## Te/Te-interfaced GaSe-type Ga2SeTe bilayer, atomic planes Se-Ga-Ga-Te-Te-Ga-Ga-Se from the bottom, sliding AbbA BccB to AbbA CaaC, bottom-up stacking notation, uppercase anions
LDA results
remark: not checked against measurements
shear domain-wall energy per unit length in the FK model: 0.757 eV/nm
tensile-type domain boundary energy (Frenkel-Kontorova): 1.216 eV/nm
tensile DW width (FK model): 6.11 nm

## parallel bilayer of WSi2N4 sliding from AbBcBbA BcCaCcB to AbBcBbA CaAbAaC stacking, P = 1 GPa along the layer normal, ABC notation starting at the bottom, uppercase for anion sites
rev-vdW-DF2 results
remark: not checked against measurements
shear domain-wall energy per unit length in the FK model: 1.792 eV/nm
tensile-type domain boundary energy (Frenkel-Kontorova): 2.986 eV/nm
tensile DW width (FK model): 10.86 nm

## bilayer WSSe along the AbA BcB → AbA CaC sliding path (bottom layer S-W-Se, top layer Se-W-S, read upward), P = 1 GPa along the layer normal, ABC notation starting at the bottom, uppercase for anion sites
rev-vdW-DF2 results
remark: not checked against measurements; sensitive to the choice of valence shells
shear domain-wall energy per unit length in the FK model: 1.102 eV/nm
tensile-type domain boundary energy (Frenkel-Kontorova): 1.734 eV/nm
tensile DW width (FK model): 5.75 nm